First-principles data

* hydrogen-covered silicon (001) 2×1 surface, reaction Si3H8(g) + H* → SiH3* + Si2H6(g) (exchange with a surface group; the molecule's Si atom gives one of its own H atoms to the leaving group, and takes the surface's) at a surface Si atom, periodic surface cell, 2.36 nm²: transition-state theory on ωB97M-V//r2SCAN+rVV10 with a CCSD(T) cluster correction (remark: not checked against measurements) log10 of the gas-surface reaction rate in s⁻¹ per free site at a reactant gas pressure of 1 Torr and 400 °C -10.1, log10 of the gas-surface reaction rate in s⁻¹ per free site at a reactant gas pressure of 1 Torr and 600 °C -7.5, log10 of the gas-surface reaction rate in s⁻¹ per free site at a reactant gas pressure of 1 Torr and 800 °C -5.8, log10 of the gas-surface reaction rate in s⁻¹ per free site at a reactant gas pressure of 1 Torr and 1000 °C -4.6, base-10 logarithm of the rate constant (s⁻¹) at 400 °C, with the adsorbed state as the initial state -2.2, base-10 logarithm of the rate constant (s⁻¹) at 600 °C, with the adsorbed state as the initial state 1.2
* H-passivated 4H-SiC(000-1), reaction SiCl2(g) + H* → SiHCl2* (insertion in a surface bond) at a surface C atom, periodic surface cell, 0.98 nm²: transition-state theory on HSE06-D3(BJ)//r2SCAN+rVV10 with a ωB97M-V cluster correction (remark: not checked against measurements) log10 of the gas-surface reaction rate in s⁻¹ per free site at a reactant gas pressure of 1 Torr and 1100 °C -4.0, log10 of the gas-surface reaction rate in s⁻¹ per free site at a reactant gas pressure of 1 Torr and 1350 °C -2.9, log10 of the gas-surface reaction rate in s⁻¹ per free site at a reactant gas pressure of 1 Torr and 1600 °C -2.1, base-10 logarithm of the rate constant (s⁻¹) at 1100 °C, with the adsorbed state as the initial state 4.7, base-10 logarithm of the rate constant (s⁻¹) at 1350 °C, with the adsorbed state as the initial state 5.9
* chlorine-covered germanium (001) 2×1 surface, reaction H(g) + Cl* → HCl(g) (abstraction by a radical) at a surface Ge atom, periodic surface cell, 2.56 nm²: transition-state theory on HSE06-D3(BJ)//r2SCAN+rVV10 (remark: r2SCAN+rVV10 missed its lab check on barriers) log10 of the gas-surface reaction rate in s⁻¹ per free site at a reactant gas pressure of 1 Torr and 300 °C 4.9, log10 of the gas-surface reaction rate in s⁻¹ per free site at a reactant gas pressure of 1 Torr and 400 °C 5.1, log10 of the gas-surface reaction rate in s⁻¹ per free site at a reactant gas pressure of 1 Torr and 500 °C 5.2
* Si(001)-(2×1):H with a single Ge atom directly beneath the reaction site, reaction SiH4(g) + H* → SiH3* + H2(g) (exchange with a surface group; the molecule's Si atom gives one of its own H atoms to the leaving group, and takes the surface's) at a surface Si atom, periodic surface cell, 2.36 nm²: transition-state theory on ωB97M-V//r2SCAN+rVV10 with a CCSD(T) cluster correction (remark: not checked against measurements; a lower path may exist) log10 of the gas-surface reaction rate in s⁻¹ per free site at a reactant gas pressure of 1 Torr and 400 °C -12.3, log10 of the gas-surface reaction rate in s⁻¹ per free site at a reactant gas pressure of 1 Torr and 600 °C -8.1, log10 of the gas-surface reaction rate in s⁻¹ per free site at a reactant gas pressure of 1 Torr and 800 °C -5.4, log10 of the gas-surface reaction rate in s⁻¹ per free site at a reactant gas pressure of 1 Torr and 1000 °C -3.6, base-10 logarithm of the rate constant (s⁻¹) at 400 °C, with the adsorbed state as the initial state -5.2, base-10 logarithm of the rate constant (s⁻¹) at 600 °C, with the adsorbed state as the initial state -0.8
* otherwise H-terminated Si0.75Ge0.25(001)-(2×1), reaction Si2H6(g) → SiH3* + SiH3* (dissociative adsorption) at the two atoms of one dimer (bare Si and bare Si), periodic surface cell, 2.41 nm²: transition-state theory on HSE06-D3(BJ)//r2SCAN+rVV10 with a ωB97M-V cluster correction (remark: r2SCAN+rVV10 missed its lab check on barriers; one random arrangement of the alloy) log10 of the gas-surface reaction rate in s⁻¹ per free site at a reactant gas pressure of 1 Torr and 400 °C 2.0, log10 of the gas-surface reaction rate in s⁻¹ per free site at a reactant gas pressure of 1 Torr and 600 °C 2.0, log10 of the gas-surface reaction rate in s⁻¹ per free site at a reactant gas pressure of 1 Torr and 800 °C 2.0, log10 of the gas-surface reaction rate in s⁻¹ per free site at a reactant gas pressure of 1 Torr and 1000 °C 2.0, base-10 logarithm of the rate constant (s⁻¹) at 400 °C, with the adsorbed state as the initial state 9.0, base-10 logarithm of the rate constant (s⁻¹) at 600 °C, with the adsorbed state as the initial state 9.8
* a-Si3N4 with 4.3 NH2/nm² and 4.3 NH/nm², etch step (*N)2(*NH)Si(NH2) + HF(g) → (*N)2(*NH)SiF + NH3(g) (HF replacing NH2, with a neighbouring group of the surface as the proton's relay), surface Si with pre-reaction bonds to N of 1.71, 1.71, 1.81 and 1.85 Å, of which the 1.71 Å one breaks, lateral cell area 1.16 nm²: transition-state theory on RPBE//r2SCAN+rVV10 (remark: r2SCAN+rVV10 missed its lab check on barriers; its edge-sharing tetrahedra may be unusually reactive; one patch of a glass that a learned potential made; one site of one small amorphous model; other bonds change too; the surface is metastable, as it has a lower form) log₁₀[r(1 Torr, 25 °C)/s⁻¹] for reaction from the gas phase (r per free site) -11.2, log₁₀[r(1 Torr, 250 °C)/s⁻¹] for reaction from the gas phase (r per free site) -5.8, log₁₀[r(1 Torr, 600 °C)/s⁻¹] for reaction from the gas phase (r per free site) -2.9
* α-cristobalite SiO2(101) terminated by 4.9 non-geminal single silanol groups per nm², reaction O-AlMe(OiPr)* + H → O-Al(OiPr)* + CH4 (ligand's removal by a hydrogen atom; following O-H* + AlMe2(OiPr) → O-AlMe(OiPr)* + CH4; the grafted Al is bonded to one O and one OH of the surface), periodic surface cell, 1.63 nm²: transition-state theory on RPBE//r2SCAN+rVV10 (remark: not checked against measurements) log10 of the gas-surface reaction rate in s⁻¹ per free site at a reactant gas pressure of 1 Torr and 100 °C -8.3, log10 of the gas-surface reaction rate in s⁻¹ per free site at a reactant gas pressure of 1 Torr and 200 °C -5.7, log10 of the gas-surface reaction rate in s⁻¹ per free site at a reactant gas pressure of 1 Torr and 300 °C -4.0, log10 of the gas-surface reaction rate in s⁻¹ per free site at a reactant gas pressure of 1 Torr and 400 °C -2.8
* bare Si(001)-2×1 surface, reaction Si2H6(g) → Si2H5* + H* (dissociative adsorption; Si2H5 goes to the P atom and H to the Si atom) at the two atoms of one dimer (bare Si and bare P), periodic surface cell, 2.36 nm²: transition-state theory on rev-vdW-DF2//r2SCAN+rVV10 (remark: r2SCAN+rVV10 missed its lab check on barriers) log10 of the gas-surface reaction rate in s⁻¹ per free site at a reactant gas pressure of 1 Torr and 400 °C 1.5, log10 of the gas-surface reaction rate in s⁻¹ per free site at a reactant gas pressure of 1 Torr and 600 °C 1.6, log10 of the gas-surface reaction rate in s⁻¹ per free site at a reactant gas pressure of 1 Torr and 800 °C 1.7, log10 of the gas-surface reaction rate in s⁻¹ per free site at a reactant gas pressure of 1 Torr and 1000 °C 1.8, base-10 logarithm of the rate constant (s⁻¹) at 400 °C, with the adsorbed state as the initial state 8.3, base-10 logarithm of the rate constant (s⁻¹) at 600 °C, with the adsorbed state as the initial state 9.1